A Mg-for-Be substitution (MgBe) in K$_2$SrBe$_2$F$_8$ (R$\bar{3}$m, rhombohedral) (1/8 substitution) was studied in HISS, where its calculated max. energy gap near E$_F$ equals 10.43 eV and its calculated energy separation between the highest filled and lowest empty states equals 10.43 eV.